Computed values

- RbCuPdSe<sub>5</sub> in P2<sub>1</sub>/m, no. 11, p-type carriers: r2SCAN with spin–orbit coupling (remark: The undoped crystal's own electrons and holes change the coefficient by 10 μV/K or more up to 10¹⁸ per cm³ at 900 K, and the second set's often at heavier doping and lower temperature too. Those values hang on the gap, and on giving electrons and holes the same relaxation time. r2SCAN usually makes a gap too narrow. HSE06 gives these bands a gap of 1.75 eV) Seebeck coefficient α for a doping density of 1e+18/cm³ at 300 K 625 μV K⁻¹, Seebeck coefficient α for a doping density of 1e+19/cm³ at 300 K 428 μV K⁻¹, Seebeck coefficient α for a doping density of 1e+20/cm³ at 300 K 240 μV K⁻¹, Seebeck coefficient α for a doping density of 1e+21/cm³ at 300 K 83 μV K⁻¹
- cuprous phosphate in P-43m, no. 215, mobile electrons: HSE06 with spin–orbit coupling Seebeck coefficient α for a doping density of 1e+18/cm³ at 300 K -394 μV K⁻¹, Seebeck coefficient α for a doping density of 1e+19/cm³ at 300 K -204 μV K⁻¹, Seebeck coefficient α for a doping density of 1e+20/cm³ at 300 K -63 μV K⁻¹
- Na<sub>2</sub>AuAs in Cmcm, no. 63, p-type carriers: HSE06 with spin–orbit coupling Seebeck coefficient α for a doping density of 1e+18/cm³ at 300 K 554 μV K⁻¹, Seebeck coefficient α for a doping density of 1e+19/cm³ at 300 K 357 μV K⁻¹, Seebeck coefficient α for a doping density of 1e+20/cm³ at 300 K 171 μV K⁻¹, Seebeck coefficient α for a doping density of 1e+21/cm³ at 300 K 35 μV K⁻¹
- CaGe(BO3)2 in R-3, holes: r2SCAN with spin–orbit coupling Seebeck coefficient α for a doping density of 1e+18/cm³ at 300 K 798 μV K⁻¹, Seebeck coefficient α for a doping density of 1e+19/cm³ at 300 K 600 μV K⁻¹, Seebeck coefficient α for a doping density of 1e+20/cm³ at 300 K 402 μV K⁻¹, Seebeck coefficient α for a doping density of 1e+21/cm³ at 300 K 209 μV K⁻¹